Compound, Space group, Case, Method, Remark, Result
reduced-density amorphous InGaZnO4 (ρ = 4.75 g cm⁻³), -, "O atom (bonded to 1 In, 1 Ga and 1 Zn; 2.76 Å from the defect) at an O vacancy holding two H (charge 0; as two H on metals; the missing O was bonded to 2 In, 1 Ga and 1 Zn; nearest metals In at 2.0 Å, Ga at 2.3 Å, In at 2.5 Å, Zn at 2.5 Å and Zn at 3.4 Å)", HSE06 on r²SCAN geometries, such values missed their lab check; a learned potential made the glass, quadrupole coupling C_Q of ¹⁷O 5.26 MHz
bare Au(111), -, "ordered monolayer of the thiol C12H10S (R-SH → RS* + ½ H2, R = biphenyl-4-yl), 3.92 molecules per nm², 2 per cell", rev-vdW-DF2, this kind of calculation missed its lab check; without the metal adatoms that real thiolates bind; without the herringbone reconstruction, "monolayer thickness (from the uncoated surface's top atom to the molecules', not counting H) 8.9 Å"
"O-deficient site (V_O) with 2 H added, close to the a-SiO2/a-InGaZnO4 interface", -, "2.2 Å deep in a-InGaZnO4, measured from interface 1", HSE06 hybrid DFT, one site in one model; one charge is only metastable; the passivant doesn't stay bonded at the defect; includes a wider rearrangement of the stack; an unsure charge correction; this method missed its lab check, transition level above valence band of amorphous InGaZnO4 (+4/+3) 4.12 eV
gas-phase dissociation Zn(NHtBu) → Zn + NHtBu, -, -, CCSD(T)//ωB97X-D3(BJ), not checked against measurements, bond dissociation energy at 0 K 0.94 eV
the second intermediate in the aqueous cleavage of the B-O bond of B(OH)2-OH by H2O2 (keeping its O-O bond), -, "3 further explicit waters, etchant at 1 mol/L, associative path; at this point: adduct", ωB97M-V/SMD//B3LYP-D4, -, B-O Wiberg bond order (bond to the leaving group) 0.53; intrinsic atomic orbital charge on the central B 0.92 e; intrinsic atomic orbital charge on the leaving O -0.63 e
the gas-phase reaction SeH(OiPr) → SeH + OiPr, -, -, PBE0-D3(BJ), -, Se-O distance to the leaving ligand in the reactant 1.790 Å; total Wiberg-Mayer bond order to the leaving ligand 0.89; relaxed force constant of the bond that breaks 348 N/m; Bader charge on the leaving ligand in the reactant -0.47 e; electronic dissociation energy to unrelaxed fragments 238 kJ/mol
one Ru atom on free-standing monolayer 1H-MoSe2 with one Se vacancy in the upper face, -, -, HSE06+rVV10 on r²SCAN+rVV10 geometries, "not checked against measurements; from below, a trap on the path costs more to leave; assumes that the spin changes freely", barrier to pass through the sheet from where it lands (from above) 3.32 eV; barrier to pass through the sheet from where it lands (from below) 0.78 eV
Si, -, "interstitial Nb atom, charge 0, spin 1/2, about C3v symmetry, nucleus: Si with 4 Si at 2.31 to 2.40 Å and 1 Nb at 2.52 Å, 2.52 Å from the atom with the most spin", DD-PBE0 on HSE06 geometries, sensitive to the k-mesh, net spin on the atom (in its Voronoi cell) 0.021 electrons
orthorhombic ScSi, Cmcm, Si vacancy, DFT (PBEsol), the same calculation in r2SCAN missed its lab check on diffusion in compounds, "migration barrier (along c) 0.59 eV; activation energy of diffusion, formation plus migration (along c, stoichiometric crystal at 300 °C) 2.86 eV"
"Cu (111), bare", -, "bis(cyclopentadienyl)cobalt adsorbed on a full inhibitor layer of butanethiol (bound by BuSH → C4H9S* + ½ H2; 6.1 per nm²), less one molecule per cell,, in-plane cell area 1.48 nm²", rev-vdW-DF2//r²SCAN+rVV10, not checked against measurements, molecular adsorption energy (negative if bound) -0.40 eV
H interstitial in amorphous Ga-Zn-O (Ga:Zn = 5:1), -, "q = 0, H–Ga = 2.04 and 2.14 Å, nearest O at 2.00 Å from H", r2SCAN meta-GGA, a learned potential made the glass, Bader charge of H -0.11 e
GaP, -, "interstitial H atom, charge 0, spin 1/2, about C3v symmetry, nucleus: P with 4 Ga at 2.35 to 2.36 Å, 4.52 Å from the atom with the most spin, mean of 6 alike", r²SCAN on HSE06 geometries, this charge is never the stable one, net spin on the atom (in its Voronoi cell) 0.007 electrons